We ran MACE-MPA-0 (machine-learned potential) on the (001) surface of rock-salt PbTe [Fm-3m] (9.8 Å film) and found that its surface energy is 0.19 J/m².

We ran MACE-MPA-0 (machine-learned potential) on the KCuMnS₂(100) surface [I4̄m2] (3.9 Å film) and found that its surface energy is 0.34 J/m².

When the (010) surface of Sb2STe2 [C2/m] (6.2 Å film) is calculated with revPBE+D3(BJ) (remark: doubtful: it includes the strain energy of another functional's geometry), the surface energy is 0.62 J/m².

As measured, the (110) surface of InP (F-43m) has a surface energy of 0.86 J/m² ((110) face, fracture surface energy). When the ZB indium monophosphide(110) surface (14.5 Å film) is calculated with PET-OMAD-S (machine-learned potential), the surface energy is 0.69 J/m².